Relaxed structures from a DFT study of the reaction SnCl2(g) → SnCl2* (addition to dangling bonds; the Sn atom bridges the two sites) at the two atoms of one dimer (bare Ge and bare Ge) on otherwise Cl-covered Si(001)-2×1

They can include metastable forms, forms that only their symmetry keeps from distorting, and reference structures, such as a clean host or a free molecule. Many lattices were held, and may come from another functional. Learned potentials proposed many of the starting structures, and made any amorphous part.

A slab (16 Cl, 2 Ge, 32 H, 110 Si and 1 Sn atoms), relaxed in r2SCAN+rVV10 with the first 64 atoms held:
161
Lattice="15.3748 0 0 0 15.3748 0 0 0 27.5" pbc="T T F"
H 1.922 0.789 6
H 5.766 0.789 6
H 9.609 0.789 6
H 13.453 0.789 6
H 1.922 3.055 6
H 5.766 3.055 6
H 9.609 3.055 6
H 13.453 3.055 6
H 1.922 4.633 6
H 5.766 4.633 6
H 9.609 4.633 6
H 13.453 4.633 6
H 1.922 6.899 6
H 5.766 6.899 6
H 9.609 6.899 6
H 13.453 6.899 6
H 1.922 8.476 6
H 5.766 8.476 6
H 9.609 8.476 6
H 13.453 8.476 6
H 1.922 10.742 6
H 5.766 10.742 6
H 9.609 10.742 6
H 13.453 10.742 6
H 1.922 12.32 6
H 5.766 12.32 6
H 9.609 12.32 6
H 13.453 12.32 6
H 1.922 14.586 6
H 5.766 14.586 6
H 9.609 14.586 6
H 13.453 14.586 6
Si 1.922 1.922 6.968
Si 5.766 1.922 6.968
Si 9.609 1.922 6.968
Si 13.453 1.922 6.968
Si 1.922 5.766 6.968
Si 5.766 5.766 6.968
Si 9.609 5.766 6.968
Si 13.453 5.766 6.968
Si 1.922 9.609 6.968
Si 5.766 9.609 6.968
Si 9.609 9.609 6.968
Si 13.453 9.609 6.968
Si 1.922 13.453 6.968
Si 5.766 13.453 6.968
Si 9.609 13.453 6.968
Si 13.453 13.453 6.968
Si 0 1.922 8.327
Si 3.844 1.922 8.327
Si 7.687 1.922 8.327
Si 11.531 1.922 8.327
Si 0 5.766 8.327
Si 3.844 5.766 8.327
Si 7.687 5.766 8.327
Si 11.531 5.766 8.327
Si 0 9.609 8.327
Si 3.844 9.609 8.327
Si 7.687 9.609 8.327
Si 11.531 9.609 8.327
Si 0 13.453 8.327
Si 3.844 13.453 8.327
Si 7.687 13.453 8.327
Si 11.531 13.453 8.327
Si 3.872 0 9.681
Si 7.652 0 9.677
Si 11.565 0 9.677
Si 15.347 0 9.681
Si 3.872 3.843 9.681
Si 7.659 3.845 9.685
Si 11.559 3.844 9.683
Si 15.346 3.843 9.68
Si 3.877 7.687 9.685
Si 7.661 7.687 9.689
Si 11.558 7.687 9.689
Si 15.343 7.687 9.685
Si 3.873 11.531 9.681
Si 7.659 11.53 9.685
Si 11.559 11.53 9.683
Si 15.346 11.532 9.68
Si 9.609 0.001 10.943
Si 1.922 0 10.962
Si 1.922 3.842 10.961
Si 9.61 3.849 10.969
Si 1.922 7.687 10.961
Si 9.61 7.688 10.98
Si 1.922 11.532 10.961
Si 9.61 11.526 10.97
Si 5.762 0 11.112
Si 13.456 0 11.111
Si 5.763 3.841 11.113
Si 13.454 3.839 11.109
Si 5.768 7.687 11.123
Si 13.45 7.687 11.121
Si 5.763 11.534 11.113
Si 13.455 11.535 11.109
Si 1.921 1.922 12.284
Si 9.608 1.914 12.266
Si 1.922 5.765 12.281
Si 9.608 5.77 12.308
Si 1.922 9.61 12.28
Si 9.608 9.605 12.309
Si 1.922 13.453 12.284
Si 9.608 13.462 12.265
Si 5.761 1.919 12.508
Si 13.457 1.92 12.507
Si 5.76 5.758 12.514
Si 13.458 5.756 12.509
Si 5.76 9.617 12.514
Si 13.458 9.618 12.509
Si 5.761 13.456 12.508
Si 13.457 13.455 12.507
Si 7.782 1.906 13.743
Si 11.435 1.906 13.742
Si 7.782 13.468 13.742
Si 11.435 13.47 13.74
Si 0.092 1.921 13.764
Si 3.75 1.921 13.764
Si 7.767 5.728 13.77
Si 11.453 5.722 13.764
Si 0.095 5.762 13.762
Si 3.747 5.764 13.765
Si 0.095 9.613 13.762
Si 3.747 9.611 13.765
Si 7.767 9.646 13.77
Si 11.453 9.653 13.765
Si 0.092 13.453 13.764
Si 3.751 13.454 13.764
Si 0.712 0 14.977
Si 3.131 0 14.977
Si 8.4 -0.001 14.966
Si 10.815 0 14.966
Si 0.714 3.841 14.976
Si 3.13 3.841 14.976
Si 8.393 3.809 14.968
Si 10.822 3.808 14.967
Si 0.705 7.687 14.972
Si 3.127 7.688 14.975
Ge 8.32 7.687 15.034
Ge 10.896 7.687 15.013
Si 0.714 11.533 14.976
Si 3.131 11.533 14.976
Si 8.393 11.565 14.969
Si 10.823 11.568 14.967
Cl 0.008 -0.001 16.909
Cl 3.834 0 16.91
Cl 7.692 -0.001 16.897
Cl 11.519 0.003 16.898
Cl 0.022 3.846 16.913
Cl 3.825 3.845 16.912
Cl 7.618 3.791 16.871
Cl 11.604 3.798 16.867
Cl 3.851 7.689 16.905
Cl 15.34 7.687 16.896
Cl 0.025 11.527 16.915
Cl 3.823 11.53 16.913
Cl 7.611 11.585 16.869
Cl 11.612 11.59 16.864
Sn 9.633 7.692 17.37
Cl 9.613 5.912 18.874
Cl 9.629 9.486 18.858

A slab (16 Cl, 2 Ge, 32 H, 110 Si and 1 Sn atoms), relaxed in r2SCAN+rVV10 with the first 64 atoms held:
161
Lattice="15.3748 0 0 0 15.3748 0 0 0 27.5" pbc="T T F"
H 1.922 0.789 6
H 5.766 0.789 6
H 9.609 0.789 6
H 13.453 0.789 6
H 1.922 3.055 6
H 5.766 3.055 6
H 9.609 3.055 6
H 13.453 3.055 6
H 1.922 4.633 6
H 5.766 4.633 6
H 9.609 4.633 6
H 13.453 4.633 6
H 1.922 6.899 6
H 5.766 6.899 6
H 9.609 6.899 6
H 13.453 6.899 6
H 1.922 8.476 6
H 5.766 8.476 6
H 9.609 8.476 6
H 13.453 8.476 6
H 1.922 10.742 6
H 5.766 10.742 6
H 9.609 10.742 6
H 13.453 10.742 6
H 1.922 12.32 6
H 5.766 12.32 6
H 9.609 12.32 6
H 13.453 12.32 6
H 1.922 14.586 6
H 5.766 14.586 6
H 9.609 14.586 6
H 13.453 14.586 6
Si 1.922 1.922 6.968
Si 5.766 1.922 6.968
Si 9.609 1.922 6.968
Si 13.453 1.922 6.968
Si 1.922 5.766 6.968
Si 5.766 5.766 6.968
Si 9.609 5.766 6.968
Si 13.453 5.766 6.968
Si 1.922 9.609 6.968
Si 5.766 9.609 6.968
Si 9.609 9.609 6.968
Si 13.453 9.609 6.968
Si 1.922 13.453 6.968
Si 5.766 13.453 6.968
Si 9.609 13.453 6.968
Si 13.453 13.453 6.968
Si 0 1.922 8.327
Si 3.844 1.922 8.327
Si 7.687 1.922 8.327
Si 11.531 1.922 8.327
Si 0 5.766 8.327
Si 3.844 5.766 8.327
Si 7.687 5.766 8.327
Si 11.531 5.766 8.327
Si 0 9.609 8.327
Si 3.844 9.609 8.327
Si 7.687 9.609 8.327
Si 11.531 9.609 8.327
Si 0 13.453 8.327
Si 3.844 13.453 8.327
Si 7.687 13.453 8.327
Si 11.531 13.453 8.327
Si 3.875 0 9.681
Si 7.662 0.001 9.689
Si 11.56 0 9.686
Si 15.343 0.001 9.686
Si 3.875 3.843 9.68
Si 7.65 3.84 9.679
Si 11.555 3.843 9.682
Si 15.344 3.842 9.68
Si 3.879 7.688 9.679
Si 7.651 7.69 9.68
Si 11.556 7.688 9.679
Si 15.347 7.689 9.679
Si 3.884 11.533 9.681
Si 7.667 11.53 9.691
Si 11.559 11.531 9.686
Si 15.345 11.532 9.685
Si 1.923 0.004 10.96
Si 1.922 3.844 10.956
Si 9.6 3.84 10.957
Si 1.925 7.691 10.954
Si 9.605 7.693 10.954
Si 1.929 11.539 10.952
Si 9.62 11.521 10.985
Si 9.615 15.372 10.978
Si 5.764 -0.001 11.116
Si 13.449 0 11.122
Si 5.763 3.847 11.116
Si 13.449 3.84 11.108
Si 5.762 7.69 11.118
Si 13.451 7.694 11.103
Si 5.772 11.527 11.119
Si 13.449 11.534 11.118
Si 1.922 1.926 12.281
Si 9.606 1.929 12.296
Si 1.923 5.768 12.271
Si 9.542 5.769 12.259
Si 1.937 9.618 12.268
Si 9.592 9.589 12.31
Si 9.612 13.448 12.301
Si 1.926 13.457 12.28
Si 5.76 1.922 12.507
Si 13.454 1.927 12.517
Si 5.778 5.766 12.51
Si 13.459 5.772 12.488
Si 5.798 9.61 12.518
Si 13.458 9.606 12.511
Si 5.768 13.453 12.511
Si 13.451 13.454 12.522
Si 0.093 5.773 13.748
Si 3.755 5.767 13.747
Si 11.412 5.762 13.673
Si 0.106 9.622 13.739
Si 3.768 9.615 13.747
Si 0.095 1.928 13.763
Si 3.748 1.927 13.764
Si 7.768 1.92 13.765
Si 11.445 1.917 13.786
Si 7.765 5.866 13.79
Si 7.79 9.518 13.804
Si 11.451 9.627 13.778
Si 7.775 13.444 13.774
Si 0.097 13.458 13.759
Si 3.753 13.456 13.761
Si 11.442 13.455 13.79
Si 8.329 3.884 14.928
Si 10.744 3.879 14.878
Si 0.728 7.702 14.938
Ge 10.568 7.665 14.881
Si 0.714 0.005 14.974
Si 3.132 0.003 14.973
Si 10.803 0.002 14.993
Si 0.707 3.856 14.968
Si 3.128 3.854 14.972
Si 3.145 7.693 14.955
Si 0.72 11.536 14.965
Si 3.137 11.53 14.968
Si 8.366 11.492 14.953
Si 10.788 11.529 14.982
Si 8.384 15.373 14.979
Ge 8.049 7.683 15.445
Cl 0.005 0.012 16.906
Cl 3.832 0.003 16.908
Cl 7.687 0.001 16.914
Cl 11.498 0.047 16.933
Cl 3.827 3.854 16.907
Cl 7.706 3.874 16.892
Cl 15.343 3.883 16.893
Cl 11.458 4.143 16.892
Cl 3.856 7.692 16.888
Cl 15.362 7.735 16.86
Cl 11.477 11.422 16.929
Cl 0.006 11.539 16.896
Cl 3.831 11.531 16.905
Cl 7.692 11.487 16.903
Sn 11.332 6.898 17.415
Cl 9.476 6.703 18.812
Cl 13.008 6.685 19.023

A slab (16 Cl, 2 Ge, 32 H, 110 Si and 1 Sn atoms), relaxed in r2SCAN+rVV10 with the first 64 atoms held:
161
Lattice="15.3748 0 0 0 15.3748 0 0 0 27.5" pbc="T T F"
H 1.922 0.789 6
H 5.766 0.789 6
H 9.609 0.789 6
H 13.453 0.789 6
H 1.922 3.055 6
H 5.766 3.055 6
H 9.609 3.055 6
H 13.453 3.055 6
H 1.922 4.633 6
H 5.766 4.633 6
H 9.609 4.633 6
H 13.453 4.633 6
H 1.922 6.899 6
H 5.766 6.899 6
H 9.609 6.899 6
H 13.453 6.899 6
H 1.922 8.476 6
H 5.766 8.476 6
H 9.609 8.476 6
H 13.453 8.476 6
H 1.922 10.742 6
H 5.766 10.742 6
H 9.609 10.742 6
H 13.453 10.742 6
H 1.922 12.32 6
H 5.766 12.32 6
H 9.609 12.32 6
H 13.453 12.32 6
H 1.922 14.586 6
H 5.766 14.586 6
H 9.609 14.586 6
H 13.453 14.586 6
Si 1.922 1.922 6.968
Si 5.766 1.922 6.968
Si 9.609 1.922 6.968
Si 13.453 1.922 6.968
Si 1.922 5.766 6.968
Si 5.766 5.766 6.968
Si 9.609 5.766 6.968
Si 13.453 5.766 6.968
Si 1.922 9.609 6.968
Si 5.766 9.609 6.968
Si 9.609 9.609 6.968
Si 13.453 9.609 6.968
Si 1.922 13.453 6.968
Si 5.766 13.453 6.968
Si 9.609 13.453 6.968
Si 13.453 13.453 6.968
Si 0 1.922 8.327
Si 3.844 1.922 8.327
Si 7.687 1.922 8.327
Si 11.531 1.922 8.327
Si 0 5.766 8.327
Si 3.844 5.766 8.327
Si 7.687 5.766 8.327
Si 11.531 5.766 8.327
Si 0 9.609 8.327
Si 3.844 9.609 8.327
Si 7.687 9.609 8.327
Si 11.531 9.609 8.327
Si 0 13.453 8.327
Si 3.844 13.453 8.327
Si 7.687 13.453 8.327
Si 11.531 13.453 8.327
Si 3.877 0 9.683
Si 7.664 0.001 9.691
Si 11.56 0 9.688
Si 15.343 0 9.687
Si 3.879 3.842 9.68
Si 7.656 3.84 9.683
Si 11.556 3.843 9.683
Si 15.345 3.842 9.681
Si 3.877 7.687 9.68
Si 7.647 7.688 9.677
Si 11.556 7.687 9.677
Si 15.348 7.688 9.678
Si 3.879 11.532 9.681
Si 7.66 11.532 9.687
Si 11.559 11.532 9.684
Si 15.345 11.532 9.682
Si 9.601 7.689 10.947
Si 9.617 0 10.984
Si 1.925 3.839 10.954
Si 9.605 3.839 10.966
Si 1.924 7.686 10.955
Si 1.925 11.533 10.957
Si 9.613 11.533 10.972
Si 1.923 15.373 10.96
Si 5.767 0.001 11.119
Si 13.449 -0.001 11.124
Si 5.766 3.846 11.119
Si 13.45 3.837 11.11
Si 5.76 7.687 11.118
Si 13.452 7.69 11.099
Si 5.767 11.529 11.118
Si 13.451 11.537 11.113
Si 1.926 1.92 12.279
Si 9.613 1.929 12.307
Si 1.927 5.761 12.269
Si 9.55 5.772 12.266
Si 1.928 9.609 12.273
Si 9.571 9.599 12.279
Si 9.613 13.448 12.306
Si 1.924 13.451 12.282
Si 5.769 1.923 12.514
Si 13.453 1.924 12.522
Si 5.782 5.764 12.514
Si 13.46 5.77 12.487
Si 5.783 9.609 12.513
Si 13.462 9.606 12.496
Si 5.766 13.453 12.512
Si 13.45 13.451 12.525
Si 11.421 5.746 13.684
Si 0.096 5.757 13.742
Si 3.757 5.763 13.748
Si 0.097 9.609 13.75
Si 11.438 9.643 13.722
Si 0.098 1.918 13.76
Si 3.752 1.921 13.762
Si 7.777 1.929 13.78
Si 11.448 1.926 13.798
Si 7.773 5.853 13.797
Si 7.778 9.524 13.787
Si 3.759 9.608 13.751
Si 0.096 13.45 13.763
Si 3.752 13.451 13.763
Si 7.773 13.451 13.775
Si 11.443 13.452 13.799
Ge 10.556 7.688 14.806
Si 10.784 3.882 14.939
Si 0.719 7.679 14.941
Si 8.354 11.492 14.941
Si 3.133 -0.001 14.974
Si 8.389 0.001 14.985
Si 10.809 0.002 14.998
Si 0.716 3.842 14.965
Si 3.134 3.847 14.968
Si 8.363 3.886 14.953
Si 3.138 7.685 14.959
Si 0.714 11.526 14.97
Si 3.133 11.525 14.971
Si 10.773 11.513 14.964
Si 0.715 15.372 14.975
Ge 8.055 7.693 15.425
Cl 3.833 0 16.909
Cl 7.692 -0.001 16.921
Cl 11.502 0.01 16.939
Cl 0.001 3.845 16.899
Cl 3.833 3.848 16.903
Cl 7.715 3.893 16.911
Cl 11.537 4.147 16.884
Cl 3.842 7.682 16.895
Cl 15.343 7.652 16.864
Cl 11.443 11.297 16.917
Cl 3.83 11.526 16.907
Cl 7.694 11.469 16.898
Cl 15.364 11.508 16.898
Cl 0.006 15.372 16.907
Sn 11.32 7.425 17.417
Cl 9.6 6.736 18.824
Cl 12.775 8.259 19.037
